Relaxed structures from a DFT study of Be on Ga's site next to Mn on Ga's site in GaN (P63mc)

They can include metastable forms and reference structures, such as a clean host or a free molecule. Learned potentials proposed many of the starting structures, and made any amorphous part.

A periodic cell (BeGa148MnN150, charge -1, net moment 4 μB), relaxed in DD-r2SCAN (18.4% exact exchange):
300
Lattice="15.8551 0 0 -7.9275 13.7309 0 0 0 15.4707" pbc="T T T"
Ga -0.004 1.843 -0.001
Ga 3.17 1.831 0
Ga 6.343 1.831 -0.001
Ga 1.577 4.584 0
Ga 4.757 4.579 -0.001
Be -3.135 7.344 0.007
Ga -0.049 7.323 -0.001
Ga 3.162 7.323 0.001
Ga -1.611 10.028 -0.001
Ga 1.581 10.067 0.001
Ga 4.758 10.068 -0.001
Ga -6.334 12.807 -0.001
Ga -3.17 12.806 0
Ga -0.005 12.808 0.001
Ga 3.171 12.818 -0.001
Ga 6.345 12.818 0.001
N -3.166 7.327 1.831
N 0.001 1.833 1.946
N 3.172 1.832 1.946
N 6.343 1.832 1.945
N 9.515 1.835 1.943
N 12.685 1.831 1.944
N -1.584 4.578 1.944
N 1.587 4.578 1.946
N 4.758 4.577 1.945
N 7.929 4.578 1.94
N 11.102 4.584 1.925
N 0.005 7.327 1.948
N 3.173 7.324 1.947
N 6.346 7.324 1.943
N 9.521 7.324 1.925
N -4.755 10.071 1.944
N -1.58 10.072 1.948
N 1.589 10.072 1.947
N 4.758 10.07 1.945
N 7.928 10.071 1.944
N -6.34 12.816 1.946
N -3.17 12.817 1.946
N 0.001 12.817 1.947
N 3.172 12.817 1.945
N 6.343 12.817 1.947
Ga -1.617 6.43 2.529
Ga 11.14 6.432 2.524
Ga -3.168 9.117 2.529
Ga 1.585 0.916 2.576
Ga 4.757 0.914 2.577
Ga 7.93 0.917 2.575
Ga 11.1 0.919 2.575
Ga 14.27 0.919 2.576
Ga -0.005 3.669 2.573
Ga 3.17 3.664 2.577
Ga 6.346 3.664 2.575
Ga 9.523 3.672 2.565
Ga 12.685 3.67 2.565
Ga 1.579 6.411 2.574
Ga 4.759 6.41 2.575
Ga 7.941 6.412 2.565
Ga -0.001 9.154 2.574
Ga 3.171 9.154 2.577
Ga 6.345 9.154 2.575
Ga 9.52 9.152 2.565
Ga -4.753 11.893 2.573
Ga -1.586 11.894 2.574
Ga 1.586 11.901 2.577
Ga 4.757 11.901 2.577
Ga 7.931 11.9 2.576
N 1.585 0.916 4.523
N 4.757 0.916 4.524
N 7.928 0.916 4.522
N 11.099 0.916 4.522
N 14.27 0.916 4.523
N 0 3.663 4.522
N 3.171 3.662 4.524
N 6.343 3.662 4.521
N 9.516 3.664 4.514
N 12.683 3.663 4.515
N -1.59 6.412 4.501
N 1.586 6.408 4.523
N 4.757 6.409 4.522
N 7.931 6.409 4.514
N 11.104 6.411 4.495
N -3.17 9.149 4.501
N 0.002 9.156 4.522
N 3.172 9.155 4.524
N 6.342 9.155 4.522
N 9.513 9.153 4.515
N -4.756 11.9 4.522
N -1.585 11.901 4.523
N 1.586 11.901 4.524
N 4.757 11.901 4.523
N 7.928 11.9 4.523
Ga -1.588 4.587 5.142
Ga 7.931 4.579 5.148
Ga 11.101 4.588 5.142
Ga -3.171 7.324 5.143
Ga -0.008 7.321 5.144
Ga 9.523 7.321 5.142
Ga -4.75 10.063 5.142
Ga -1.592 10.064 5.144
Ga 0 1.834 5.155
Ga 3.171 1.831 5.156
Ga 6.343 1.831 5.154
Ga 9.514 1.835 5.151
Ga 12.684 1.836 5.153
Ga 1.584 4.579 5.155
Ga 4.757 4.578 5.154
Ga 3.169 7.323 5.155
Ga 6.346 7.323 5.151
Ga 1.583 10.069 5.157
Ga 4.757 10.069 5.156
Ga 7.931 10.067 5.153
Ga -6.34 12.814 5.155
Ga -3.171 12.814 5.155
Ga -0.001 12.815 5.155
Ga 3.171 12.817 5.156
Ga 6.343 12.817 5.155
N 0 1.832 7.101
N 3.17 1.831 7.102
N 6.341 1.83 7.1
N 9.512 1.831 7.098
N 12.683 1.833 7.099
N -1.587 4.58 7.093
N 1.584 4.577 7.102
N 4.755 4.577 7.1
N 7.926 4.577 7.095
N 11.097 4.58 7.094
N -3.174 7.322 7.095
N -0.004 7.322 7.096
N 3.169 7.323 7.101
N 6.341 7.323 7.098
N 9.514 7.322 7.094
N -4.756 10.067 7.093
N -1.589 10.067 7.096
N 1.583 10.069 7.103
N 4.756 10.069 7.102
N 7.928 10.068 7.099
N -6.342 12.815 7.101
N -3.172 12.814 7.102
N -0.002 12.815 7.101
N 3.17 12.816 7.102
N 6.342 12.816 7.101
Ga 1.584 0.915 7.736
Ga 4.756 0.914 7.735
Ga 7.927 0.915 7.734
Ga 11.098 0.917 7.734
Ga 14.269 0.917 7.734
Ga -0.005 3.665 7.735
Ga 3.169 3.662 7.735
Ga 6.342 3.662 7.733
Ga 9.514 3.663 7.731
Ga 12.683 3.666 7.733
Ga -1.59 6.409 7.734
Ga 1.58 6.409 7.735
Ga 4.755 6.408 7.734
Ga 7.929 6.408 7.731
Ga 11.098 6.408 7.74
Ga -3.172 9.15 7.734
Ga -0.005 9.151 7.735
Ga 3.169 9.153 7.736
Ga 6.343 9.153 7.734
Ga 9.516 9.152 7.733
Ga -4.757 11.895 7.735
Ga -1.587 11.895 7.735
Ga 1.584 11.899 7.736
Ga 4.756 11.9 7.735
Ga 7.928 11.899 7.734
N 1.584 0.915 9.681
N 4.754 0.913 9.68
N 7.924 0.912 9.679
N 11.097 0.916 9.679
N 14.269 0.915 9.678
N -0.005 3.664 9.681
N 3.167 3.661 9.68
N 6.338 3.66 9.678
N 9.507 3.659 9.674
N 12.684 3.663 9.678
N -1.591 6.409 9.679
N 1.579 6.409 9.681
N 4.752 6.407 9.679
N 7.922 6.405 9.674
N 11.094 6.405 9.688
N -3.173 9.149 9.679
N -0.005 9.152 9.682
N 3.169 9.153 9.68
N 6.341 9.153 9.679
N 9.514 9.154 9.678
N -4.757 11.895 9.681
N -1.588 11.895 9.681
N 1.584 11.899 9.68
N 4.756 11.9 9.68
N 7.927 11.901 9.678
Ga -0.002 1.834 10.316
Ga 3.169 1.83 10.315
Ga 6.34 1.829 10.315
Ga 9.51 1.83 10.316
Ga 12.684 1.833 10.315
Ga -1.59 4.585 10.327
Ga 1.581 4.578 10.317
Ga 4.754 4.577 10.315
Ga 7.925 4.576 10.313
Ga 11.093 4.57 10.327
Ga -3.174 7.322 10.332
Ga -0.01 7.321 10.328
Ga 3.165 7.322 10.316
Ga 6.339 7.321 10.316
Ga 9.504 7.323 10.327
Ga -4.753 10.062 10.327
Ga -1.593 10.063 10.328
Ga 1.58 10.067 10.316
Ga 4.755 10.068 10.315
Ga 7.929 10.069 10.315
Ga -6.341 12.813 10.316
Ga -3.173 12.811 10.317
Ga -0.004 12.812 10.316
Ga 3.169 12.816 10.315
Ga 6.342 12.816 10.314
N 0 1.833 12.261
N 3.17 1.831 12.26
N 6.338 1.828 12.259
N 9.503 1.817 12.259
N 12.69 1.818 12.256
N 11.093 4.52 12.256
N -1.588 4.587 12.268
N 1.583 4.577 12.26
N 4.752 4.576 12.259
N 7.921 4.573 12.256
N -3.129 7.348 12.272
N -0.001 7.321 12.268
N 3.165 7.322 12.26
N 6.325 7.322 12.259
N 9.46 7.347 12.256
N -4.749 10.063 12.268
N -1.589 10.07 12.268
N 1.584 10.069 12.259
N 4.754 10.07 12.259
N 7.919 10.082 12.256
N -6.34 12.815 12.261
N -3.172 12.814 12.26
N -0.004 12.811 12.26
N 3.17 12.814 12.259
N 6.342 12.816 12.258
Ga 1.584 0.915 12.895
Ga 4.754 0.912 12.894
Ga 7.923 0.909 12.895
Ga 11.098 0.917 12.891
Ga 14.271 0.914 12.894
Ga -0.008 3.669 12.899
Ga 3.166 3.662 12.894
Ga 6.34 3.661 12.892
Ga 9.511 3.655 12.889
Ga 12.683 3.656 12.89
Ga 1.578 6.41 12.901
Ga 4.748 6.408 12.895
Ga 7.92 6.41 12.889
Mn 11.135 6.429 12.947
Ga -0.004 9.152 12.9
Ga 3.168 9.154 12.894
Ga 6.343 9.154 12.891
Ga 9.508 9.156 12.89
Ga -4.755 11.89 12.899
Ga -1.588 11.893 12.901
Ga 1.583 11.898 12.894
Ga 4.756 11.9 12.893
Ga 7.927 11.903 12.894
Ga -1.596 6.421 12.958
Ga -3.165 9.139 12.958
N 1.584 0.915 14.84
N 4.757 0.913 14.839
N 7.93 0.916 14.84
N 11.101 0.917 14.836
N 14.272 0.916 14.839
N -0.011 3.675 14.842
N 3.169 3.664 14.839
N 6.345 3.664 14.838
N 9.527 3.676 14.836
N 12.693 3.657 14.832
N 1.572 6.414 14.843
N 4.758 6.41 14.84
N 7.947 6.414 14.836
N 0.005 9.158 14.839
N 3.172 9.155 14.838
N 6.344 9.156 14.836
N 9.514 9.164 14.832
N -4.751 11.884 14.842
N -1.587 11.887 14.843
N 1.587 11.901 14.838
N 4.758 11.901 14.838
N 7.928 11.902 14.839
N -1.664 6.464 14.884
N 11.222 6.48 14.856
N -3.162 9.059 14.884
Ga 11.133 4.619 15.445
Ga 9.566 7.333 15.445
Ga 9.519 1.842 15.467
Ga 12.687 1.839 15.469
Ga -1.607 4.632 15.466
Ga 7.938 4.584 15.465
Ga 6.355 7.323 15.467
Ga -4.72 10.024 15.466
Ga 7.935 10.069 15.469

A periodic cell (BeGa148MnN150, charge +1, net moment 2 μB), relaxed in r2SCAN:
300
Lattice="15.919 0 0 -7.9595 13.7863 0 0 0 15.5531" pbc="T T T"
N 12.767 1.835 1.949
N -1.574 4.569 1.949
N 1.59 4.595 1.946
N 3.183 7.35 1.95
N 4.777 10.111 1.949
N 6.366 12.868 1.946
N 0.127 1.765 2.049
N 3.077 1.786 1.988
N 6.341 1.838 1.952
N 9.553 1.838 1.95
N 4.763 4.577 1.952
N 7.956 4.593 1.952
N 11.149 4.592 1.952
N -3.184 7.35 1.95
N -0.003 7.351 1.95
N 6.367 7.352 1.951
N 9.551 7.356 1.952
N -4.789 10.132 1.952
N -1.596 10.111 1.951
N 1.59 10.111 1.952
N 7.968 10.129 1.952
N -3.187 12.868 1.951
N -0.003 12.869 1.951
N 3.184 12.869 1.95
N -6.376 12.985 1.988
Mn 1.559 0.938 2.58
Ga 4.783 0.896 2.603
Ga 7.959 0.919 2.588
Ga 11.15 0.919 2.584
Ga 14.32 0.892 2.598
Ga 0.02 3.696 2.598
Ga 3.165 3.706 2.602
Ga 6.368 3.678 2.594
Ga 9.553 3.677 2.59
Ga 12.739 3.674 2.59
Ga -1.589 6.426 2.584
Ga 1.59 6.443 2.586
Ga 4.772 6.435 2.589
Ga 7.96 6.433 2.591
Ga 11.143 6.431 2.59
Ga -3.184 9.191 2.588
Ga -0.001 9.19 2.589
Ga 3.182 9.191 2.588
Ga 6.364 9.192 2.589
Ga 9.55 9.189 2.594
Ga -1.584 11.943 2.592
Ga 1.592 11.949 2.589
Ga 4.766 11.945 2.586
Ga 7.924 11.948 2.603
Ga -4.753 11.952 2.603
N 1.596 0.916 4.425
N 4.775 0.917 4.542
N 7.957 0.919 4.54
N 11.144 0.919 4.538
N 14.323 0.915 4.544
N 0.001 3.681 4.544
N 3.181 3.679 4.542
N 6.366 3.676 4.545
N 9.55 3.676 4.543
N 12.735 3.676 4.542
N -1.592 6.432 4.538
N 1.591 6.434 4.54
N 4.774 6.433 4.541
N 7.958 6.434 4.544
N 11.142 6.434 4.543
N -3.186 9.192 4.54
N -0.002 9.191 4.543
N 3.183 9.191 4.541
N 6.366 9.192 4.541
N 9.55 9.192 4.545
N -4.775 11.949 4.542
N -1.594 11.949 4.543
N 1.59 11.949 4.543
N 4.775 11.948 4.54
N 7.955 11.948 4.542
Ga 6.377 1.842 5.188
Ga 9.552 1.839 5.182
Ga 12.724 1.843 5.186
Ga -0.03 1.855 5.172
Ga 3.212 1.856 5.175
Ga -1.602 4.602 5.186
Ga 1.59 4.607 5.192
Ga 4.783 4.603 5.188
Ga 7.962 4.597 5.186
Ga 11.141 4.596 5.185
Ga 9.551 7.35 5.186
Ga -3.185 7.351 5.182
Ga -0.002 7.354 5.184
Ga 3.182 7.355 5.185
Ga 6.367 7.352 5.184
Ga -4.775 10.099 5.188
Ga -1.592 10.108 5.185
Ga 1.591 10.11 5.184
Ga 4.772 10.109 5.185
Ga 7.956 10.1 5.188
Ga -6.369 12.834 5.175
Ga -3.177 12.863 5.194
Ga 0.001 12.867 5.185
Ga 3.181 12.868 5.184
Ga 6.357 12.862 5.192
N 0.007 1.833 7.112
N 3.175 1.834 7.114
N 6.364 1.838 7.136
N 9.55 1.837 7.135
N 12.735 1.839 7.134
N -1.593 4.595 7.134
N 1.592 4.597 7.136
N 4.773 4.594 7.137
N 7.958 4.595 7.137
N 11.143 4.595 7.137
N -3.184 7.353 7.135
N -0.002 7.352 7.136
N 3.182 7.353 7.136
N 6.366 7.353 7.136
N 9.55 7.354 7.137
N -4.778 10.112 7.136
N -1.594 10.111 7.137
N 1.59 10.11 7.136
N 4.775 10.111 7.136
N 7.959 10.112 7.137
N -6.369 12.876 7.114
N -3.185 12.868 7.137
N -0.002 12.868 7.137
N 3.183 12.868 7.136
N 6.366 12.866 7.136
Ga 1.591 0.919 7.776
Ga 4.776 0.918 7.777
Ga 7.96 0.919 7.78
Ga 11.142 0.919 7.779
Ga 14.323 0.917 7.771
Ga -0.001 3.68 7.771
Ga 3.181 3.679 7.776
Ga 6.368 3.677 7.78
Ga 9.551 3.676 7.778
Ga 12.733 3.677 7.78
Ga -1.593 6.434 7.779
Ga 1.59 6.437 7.781
Ga 4.774 6.436 7.779
Ga 7.958 6.434 7.778
Ga 11.143 6.433 7.778
Ga -3.184 9.19 7.78
Ga -0.001 9.191 7.778
Ga 3.182 9.191 7.778
Ga 6.365 9.191 7.779
Ga 9.55 9.19 7.78
Ga -4.775 11.948 7.777
Ga -1.59 11.947 7.781
Ga 1.591 11.948 7.778
Ga 4.771 11.947 7.781
Ga 7.955 11.948 7.776
N 1.591 0.919 9.719
N 4.771 0.921 9.727
N 7.957 0.92 9.732
N 11.144 0.92 9.731
N 14.327 0.919 9.717
N -0.001 3.676 9.717
N 3.18 3.674 9.726
N 6.365 3.676 9.732
N 9.551 3.676 9.73
N 12.736 3.675 9.731
N -1.593 6.432 9.731
N 1.59 6.431 9.732
N 4.774 6.433 9.731
N 7.958 6.434 9.73
N 11.143 6.434 9.73
N -3.187 9.191 9.732
N -0.002 9.191 9.73
N 3.183 9.191 9.731
N 6.367 9.192 9.731
N 9.55 9.193 9.732
N -1.595 11.95 9.732
N 1.591 11.949 9.73
N -4.78 11.951 9.727
N 4.776 11.95 9.732
N 7.96 11.952 9.726
Ga -0.004 1.84 10.357
Ga 3.18 1.838 10.37
Ga 6.365 1.838 10.371
Ga 9.552 1.838 10.372
Ga 12.738 1.837 10.373
Ga -1.59 4.593 10.373
Ga 1.586 4.592 10.372
Ga 4.773 4.595 10.369
Ga 7.959 4.595 10.369
Ga 11.143 4.595 10.369
Ga -3.184 7.351 10.372
Ga -0.002 7.352 10.371
Ga 3.181 7.353 10.372
Ga 6.366 7.353 10.37
Ga 9.551 7.352 10.369
Ga -4.777 10.111 10.371
Ga -1.593 10.109 10.371
Ga 1.59 10.11 10.37
Ga 4.774 10.111 10.372
Ga 7.958 10.111 10.369
Ga -6.37 12.87 10.37
Ga -3.187 12.868 10.37
Ga -0.001 12.868 10.371
Ga 3.183 12.869 10.371
Ga 6.367 12.873 10.372
N -0.004 1.84 12.292
N 3.176 1.838 12.323
N 6.361 1.836 12.328
N 9.553 1.837 12.326
N 12.744 1.835 12.326
N -1.585 4.589 12.326
N 1.585 4.588 12.327
N 4.771 4.594 12.324
N 7.958 4.595 12.323
N 11.144 4.595 12.321
N -3.182 7.352 12.326
N -0.002 7.351 12.324
N 3.18 7.351 12.325
N 6.366 7.353 12.324
N 9.551 7.354 12.323
N -4.777 10.116 12.328
N -1.594 10.111 12.324
N 1.59 10.11 12.323
N 4.775 10.113 12.325
N 7.958 10.113 12.324
N -6.372 12.873 12.323
N -3.19 12.87 12.328
N -0.002 12.868 12.324
N 3.184 12.869 12.324
N 6.37 12.876 12.327
Ga 1.571 0.931 12.956
Ga 4.766 0.922 12.963
Ga 7.959 0.92 12.962
Ga 11.15 0.921 12.964
Ga 14.343 0.93 12.984
Ga -0.002 3.656 12.984
Ga 3.18 3.677 12.958
Ga 6.366 3.677 12.959
Ga 9.552 3.677 12.96
Ga 12.736 3.675 12.96
Ga -1.59 6.426 12.964
Ga 1.587 6.428 12.962
Ga 4.773 6.434 12.96
Ga 7.959 6.434 12.96
Ga 11.143 6.432 12.96
Ga -3.185 9.19 12.962
Ga -0.001 9.189 12.96
Ga 3.182 9.191 12.961
Ga 6.365 9.192 12.96
Ga 9.549 9.191 12.959
Ga -1.594 11.949 12.959
Ga 1.592 11.949 12.96
Ga -4.784 11.954 12.963
Ga 4.778 11.954 12.962
Ga 7.957 11.951 12.958
N 4.737 0.93 14.932
N 7.954 0.924 14.919
N 11.171 0.927 14.92
N 1.479 0.984 14.908
N 14.445 0.984 14.943
N 0.002 3.541 14.943
N 3.18 3.67 14.923
N 6.364 3.677 14.915
N 9.552 3.677 14.914
N 12.736 3.675 14.912
N -1.586 6.405 14.92
N 1.583 6.407 14.917
N 4.773 6.43 14.916
N 7.958 6.434 14.915
N 11.143 6.432 14.914
N -3.191 9.192 14.919
N -0.002 9.187 14.915
N 3.185 9.19 14.916
N 6.369 9.194 14.916
N 9.549 9.193 14.915
N -4.804 11.975 14.932
N -1.6 11.952 14.916
N 1.594 11.951 14.915
N 4.794 11.968 14.917
N 7.963 11.954 14.923
Be 0.007 1.833 15.272
Ga 3.101 1.831 15.503
Ga 6.353 1.841 15.545
Ga 9.564 1.839 15.546
Ga 12.801 1.837 15.535
Ga -1.559 4.538 15.535
Ga 1.554 4.548 15.535
Ga 4.77 4.591 15.546
Ga 7.96 4.594 15.549
Ga 11.15 4.591 15.548
Ga -3.179 7.34 15.546
Ga -0.002 7.343 15.547
Ga 3.175 7.343 15.547
Ga 6.366 7.353 15.548
Ga 9.552 7.352 15.549
Ga -4.786 10.12 15.545
Ga -1.594 10.109 15.549
Ga 1.591 10.11 15.55
Ga 4.779 10.121 15.547
Ga 7.96 10.116 15.546
Ga -6.403 12.942 15.503
Ga -3.192 12.871 15.546
Ga 0 12.869 15.549
Ga 3.191 12.873 15.547
Ga 6.389 12.923 15.535

A periodic cell (BeGa148MnN150, net moment 3 μB), relaxed in r2SCAN:
300
Lattice="15.919 0 0 -7.9595 13.7863 0 0 0 15.5531" pbc="T T T"
Ga -0.002 1.837 0
Ga 3.187 1.839 0
Ga 6.374 1.842 0.003
Ga 12.731 1.838 0.002
Ga 9.554 1.87 0.048
Ga -1.604 4.591 0.007
Ga 1.592 4.594 0.002
Ga 4.787 4.594 0.005
Ga 7.988 4.582 0.048
Ga 11.12 4.583 0.038
Ga -3.194 7.345 0.007
Ga 6.372 7.346 0.003
Ga -0.005 7.35 0.001
Ga 3.184 7.351 0.001
Ga 9.549 7.35 0.001
Ga -4.778 10.11 -0.001
Ga -1.594 10.111 0.002
Ga 1.59 10.111 0
Ga 4.774 10.109 0.001
Ga 7.958 10.109 -0.001
Ga -6.368 12.868 0
Ga -3.182 12.871 0
Ga 0.004 12.879 0.005
Ga 3.179 12.875 0.003
Ga 6.365 12.867 -0.001
N -0.001 1.836 1.953
N 3.187 1.838 1.953
N 6.372 1.841 1.952
N 12.736 1.834 1.955
N 9.559 1.968 1.999
N 8.076 4.538 1.999
N 11.046 4.54 1.987
N -1.622 4.583 1.969
N 1.59 4.59 1.957
N 4.802 4.589 1.959
N -3.209 7.334 1.968
N -0.011 7.347 1.956
N 3.183 7.349 1.954
N 6.38 7.338 1.955
N 9.548 7.357 1.955
N -4.779 10.112 1.953
N -1.597 10.112 1.957
N 1.588 10.112 1.954
N 4.774 10.109 1.954
N 7.957 10.11 1.951
N -6.368 12.868 1.953
N -3.182 12.871 1.953
N 0.007 12.894 1.959
N 3.177 12.886 1.955
N 6.366 12.866 1.951
Be 9.572 3.688 2.491
Ga 1.595 0.921 2.59
Ga 4.787 0.926 2.589
Ga 14.324 0.918 2.589
Ga 7.998 0.975 2.581
Ga 11.111 0.962 2.581
Ga -0.012 3.673 2.588
Ga 3.199 3.677 2.588
Ga 6.435 3.682 2.581
Ga 12.669 3.669 2.575
Ga -1.607 6.426 2.59
Ga 1.588 6.431 2.59
Ga 4.782 6.428 2.588
Ga 7.981 6.385 2.581
Ga 11.104 6.382 2.576
Ga -3.193 9.184 2.588
Ga -0.005 9.19 2.59
Ga 3.181 9.19 2.59
Ga 6.37 9.181 2.588
Ga 9.548 9.19 2.589
Ga 7.958 11.948 2.589
Ga -4.773 11.951 2.59
Ga -1.584 11.962 2.588
Ga 1.59 11.957 2.588
Ga 4.768 11.956 2.588
N 1.597 0.921 4.545
N 4.785 0.925 4.545
N 7.976 0.938 4.543
N 11.149 0.906 4.541
N 14.337 0.906 4.543
N -0.011 3.673 4.545
N 3.189 3.678 4.544
N 6.393 3.682 4.543
N 9.625 3.717 4.513
N -1.61 6.424 4.547
N 1.583 6.43 4.545
N 4.77 6.433 4.543
N 7.951 6.445 4.541
N -3.192 9.185 4.545
N -0.008 9.185 4.545
N 3.178 9.188 4.545
N 6.364 9.192 4.543
N 9.544 9.208 4.543
N 1.588 11.944 4.543
N 4.774 11.944 4.543
N 7.961 11.95 4.543
N -4.772 11.952 4.545
N -1.589 11.953 4.544
N 12.701 3.635 4.572
N 11.092 6.429 4.57
Mn 11.126 4.586 5.129
Ga 0.002 1.832 5.183
Ga 3.19 1.839 5.182
Ga 6.379 1.845 5.179
Ga 12.74 1.794 5.185
Ga 9.578 1.854 5.156
Ga -1.598 4.59 5.185
Ga 1.592 4.593 5.181
Ga 4.788 4.596 5.177
Ga 7.987 4.611 5.156
Ga -0.009 7.348 5.182
Ga 3.178 7.35 5.182
Ga -3.192 7.352 5.185
Ga 6.359 7.354 5.178
Ga 9.517 7.38 5.184
Ga -4.781 10.116 5.183
Ga -1.594 10.113 5.181
Ga 1.586 10.107 5.182
Ga 4.771 10.107 5.18
Ga 7.951 10.116 5.183
Ga -6.366 12.869 5.182
Ga -3.18 12.873 5.182
Ga 0.006 12.879 5.177
Ga 3.18 12.859 5.178
Ga 6.368 12.858 5.183
N 11.151 4.6 7.023
N 0.001 1.836 7.137
N 3.186 1.839 7.137
N 6.371 1.84 7.133
N 9.558 1.84 7.119
N 12.739 1.824 7.135
N -1.591 4.593 7.133
N 1.592 4.594 7.135
N 4.778 4.596 7.132
N 7.964 4.601 7.119
N -0.005 7.35 7.136
N -3.185 7.356 7.133
N 3.179 7.351 7.136
N 6.363 7.354 7.134
N 9.541 7.364 7.134
N -4.778 10.113 7.137
N -1.594 10.111 7.135
N 1.588 10.108 7.136
N 4.772 10.108 7.136
N 7.955 10.112 7.137
N -6.368 12.868 7.137
N -3.182 12.87 7.137
N 0.001 12.869 7.132
N 3.182 12.863 7.134
N 6.366 12.863 7.137
Ga 9.537 3.668 7.747
Ga 12.749 3.658 7.749
Ga 11.134 6.455 7.748
Ga 1.595 0.919 7.776
Ga 4.78 0.922 7.776
Ga 7.962 0.921 7.767
Ga 11.141 0.912 7.772
Ga 14.333 0.911 7.78
Ga 0.005 3.672 7.776
Ga 3.187 3.677 7.774
Ga 6.37 3.678 7.766
Ga -1.594 6.433 7.776
Ga 1.589 6.432 7.776
Ga 4.773 6.433 7.775
Ga 7.952 6.436 7.771
Ga -3.185 9.198 7.776
Ga -0.003 9.19 7.776
Ga 3.18 9.189 7.776
Ga 6.363 9.191 7.776
Ga 9.547 9.201 7.78
Ga 1.59 11.946 7.775
Ga 4.773 11.945 7.776
Ga 7.959 11.948 7.778
Ga -4.774 11.952 7.776
Ga -1.59 11.951 7.774
N 1.593 0.92 9.73
N 4.779 0.921 9.729
N 7.962 0.922 9.721
N 11.143 0.918 9.723
N 14.327 0.919 9.731
N -0.002 3.676 9.728
N 3.185 3.678 9.728
N 6.371 3.678 9.721
N 9.56 3.682 9.698
N 12.727 3.678 9.701
N -1.595 6.432 9.727
N 1.589 6.433 9.729
N 4.775 6.433 9.729
N 7.958 6.435 9.722
N 11.141 6.426 9.7
N -3.186 9.19 9.728
N -0.003 9.189 9.729
N 3.182 9.19 9.729
N 6.366 9.19 9.73
N 9.551 9.191 9.731
N -4.775 11.949 9.73
N -1.591 11.949 9.729
N 1.591 11.948 9.729
N 4.774 11.948 9.73
N 7.959 11.949 9.731
Ga 0.001 1.838 10.371
Ga 3.186 1.839 10.369
Ga 6.372 1.841 10.369
Ga 9.553 1.84 10.359
Ga 12.731 1.838 10.364
Ga -1.596 4.594 10.364
Ga 1.592 4.595 10.37
Ga 4.779 4.595 10.369
Ga 7.961 4.597 10.359
Ga 11.143 4.596 10.362
Ga -3.188 7.351 10.364
Ga -0.002 7.352 10.37
Ga 3.182 7.352 10.369
Ga 6.366 7.352 10.37
Ga 9.549 7.35 10.364
Ga -4.776 10.112 10.371
Ga -1.593 10.111 10.37
Ga 1.59 10.11 10.369
Ga 4.774 10.109 10.37
Ga 7.957 10.11 10.371
Ga -6.367 12.868 10.37
Ga -3.182 12.869 10.369
Ga 0.001 12.871 10.369
Ga 3.182 12.867 10.371
Ga 6.366 12.866 10.371
N -0.001 1.839 12.323
N 3.185 1.839 12.322
N 6.372 1.841 12.323
N 9.552 1.842 12.308
N 12.732 1.842 12.318
N -1.598 4.593 12.318
N 1.591 4.594 12.324
N 4.78 4.594 12.323
N 7.963 4.595 12.308
N 11.144 4.596 12.308
N -3.19 7.349 12.317
N 9.552 7.348 12.317
N -0.004 7.351 12.324
N 3.182 7.351 12.323
N 6.37 7.35 12.323
N -4.776 10.11 12.323
N -1.594 10.11 12.324
N 1.59 10.11 12.323
N 4.774 10.11 12.323
N 7.958 10.109 12.323
N -6.368 12.868 12.322
N -3.183 12.869 12.322
N 0 12.872 12.323
N 3.182 12.871 12.323
N 6.366 12.867 12.323
Ga 1.593 0.92 12.962
Ga 4.78 0.922 12.961
Ga 7.967 0.926 12.969
Ga 11.137 0.925 12.967
Ga 14.324 0.921 12.96
Ga -0.004 3.677 12.963
Ga 3.187 3.677 12.964
Ga 6.377 3.68 12.969
Ga 9.551 3.677 12.959
Ga 12.728 3.678 12.968
Ga -1.597 6.431 12.962
Ga 1.59 6.433 12.963
Ga 4.776 6.432 12.963
Ga 7.961 6.426 12.967
Ga 11.14 6.427 12.968
Ga -3.185 9.188 12.963
Ga -0.002 9.19 12.963
Ga 3.182 9.19 12.962
Ga 6.366 9.188 12.963
Ga 9.551 9.188 12.96
Ga -4.775 11.949 12.962
Ga 4.773 11.949 12.963
Ga 7.959 11.948 12.962
Ga -1.59 11.951 12.964
Ga 1.59 11.95 12.963
N 1.593 0.921 14.915
N 4.779 0.922 14.913
N 7.972 0.93 14.922
N 11.134 0.928 14.921
N 14.325 0.92 14.913
N -0.006 3.679 14.918
N 3.187 3.679 14.917
N 6.382 3.682 14.922
N 9.553 3.678 14.893
N 12.724 3.678 14.921
N -1.599 6.43 14.919
N 1.589 6.433 14.916
N 4.775 6.433 14.915
N 7.962 6.422 14.921
N 11.139 6.424 14.921
N -3.185 9.186 14.918
N -0.003 9.189 14.916
N 3.181 9.19 14.915
N 6.366 9.188 14.916
N 9.55 9.189 14.913
N -4.774 11.949 14.915
N 1.59 11.949 14.915
N 4.772 11.949 14.916
N 7.959 11.948 14.914
N -1.589 11.951 14.917
